Pd8Au2B (Imm2, orthorhombic) / DFT (r2SCAN) / CIE L* 81 / CIELAB a* 0.00 / CIE b* 2 / chroma in the CIE L*a*b* colour space 2